## TiDySbO6 (space group No. 33), window: 700 1400
r2SCAN results
strongest Raman line between 700 and 1400 cm⁻¹: 833 cm⁻¹
scattering efficiency of the strongest Raman line between 700 and 1400 cm⁻¹: 6.4 10⁻⁹ per cm and steradian
scattering efficiency of all the Raman lines between 700 and 1400 cm⁻¹, longitudinal ones aside: 11.2 10⁻⁹ per cm and steradian
share of the strongest Raman line between 700 and 1400 cm⁻¹ in the spectrum's area: 1 %
highest vibration at Γ, without the longitudinal shift: 833 cm⁻¹